Simulation summary

rock-salt scandium antimonide / r2SCAN+rVV10 / ρ_calc 5.50 g/cc / E_hull (compound itself excluded from the hull) -198 meV/atom / cohesive energy per atom 4.64 eV atom⁻¹ / DOS at EF 0.15 per eV per atom; vs experimental value: cohesive energy 774 kJ/mol, or 4.01 eV per atom (heats of formation)
SrRh3Pt2 [P6/mmm] / DFT-r2SCAN / ρ_calc 12.15 g/cc / E_hull (compound itself excluded from the hull) 189 meV/atom / cohesive energy per atom 5.20 eV atom⁻¹ / DOS at EF 0.93 per eV per atom
Co₂Cr₃LuS₈ [R3̄m] / DFT-r2SCAN / ρ_calc 4.53 g/cc / E_hull (compound itself excluded from the hull) 53 meV/atom / cohesive energy per atom 4.52 eV atom⁻¹
CeN₄NaSi₂ [I4̄] / DFT-PBE / ρ_calc 4.60 g/cc / E_hull (compound itself excluded from the hull) 75 meV/atom / cohesive energy per atom 5.50 eV atom⁻¹